Q: What does r²SCAN give for NaSScTe (Cc)?
A: The m$_{h}$* (harmonic average over directions) is 0.584 m0.